Compound	Symmetry	Functional	Remark	Result
tetragonal ordered PbS0.25Se0.5Te0.25	P4/mmm	r²SCAN	-	orientationally averaged effective hole mass (harmonic average) 0.142 m0
tetragonal Rb2MnGeS4	I-42m	r²SCAN	doubtful	orientationally averaged effective hole mass (harmonic average) 5.603 m0
monoclinic Ba2TlInSb2	Cm	r²SCAN	-	orientationally averaged effective hole mass (harmonic average) 0.376 m0; arithmetic mean of the Voigt and Reuss shear moduli 17.94 GPa; VRH Young's modulus 44.97 GPa; highest phonon frequency at q = 0 for the cell used in the calculation 131.5 1/cm; mixing enthalpy with respect to P63mc BaTlSb and P63mc BaInSb 1.560 meV per atom; Poisson's ratio (Voigt–Reuss–Hill average) 0.254
monoclinic K4HCl2Br	P2/m	vdW-DF-cx	doubtful	orientationally averaged effective hole mass (harmonic average) 4.667 m0
tetragonal SnSi2Ge3	I-4m2	r²SCAN-L	-	orientationally averaged effective hole mass (harmonic average) 0.093 m0
tetragonal FrRbK2OCl2	I4mm	HSE	doubtful	orientationally averaged effective hole mass (harmonic average) 1.700 m0
tetragonal Ca2H2BrI	P4mm	PBEsol+D3(BJ)	doubtful: it relaxed to a cell whose proportions differ from the given one's by over 8%	orientationally averaged effective hole mass (harmonic average) 0.648 m0; arithmetic mean of the Voigt and Reuss shear moduli 27.46 GPa; VRH Young's modulus 67.25 GPa; elastic constant C11 95.10 GPa; elastic constant C12 22.08 GPa
tetragonal Al2CS	P-4m2	LDA	-	orientationally averaged effective hole mass (harmonic average) 0.457 m0; arithmetic mean of the Voigt and Reuss shear moduli 69.32 GPa; VRH Young's modulus 174.6 GPa; elastic constant C11 256.3 GPa; elastic constant C12 25.94 GPa
monoclinic Cd2MgSTe2	Cm	GGA-PBEsol	doubtful	orientationally averaged effective hole mass (harmonic average) 0.259 m0
Al4SeS5	Cm	LDA	doubtful	orientationally averaged effective hole mass (harmonic average) 0.530 m0
tetragonal Ba2MgS2Cl2	I4/mmm	MS1	-	orientationally averaged effective hole mass (harmonic average) 0.829 m0
monoclinic Lu7InO12	Pm	r²SCAN	doubtful	orientationally averaged effective hole mass (harmonic average) 2.281 m0